Calculated properties

Au5PS4Cl2 (#8) | PBEsol (remark: doubtful: a label or description may not fit the structure that was computed) | mean distance between the Au site and its first-shell neighbors: 2.530 Å
Au2C3S3 (P-1) | PBEsol (remark: doubtful: the result may have an error that comes from the set-up or the analysis) | mean distance between the Au site and its first-shell neighbors: 2.439 Å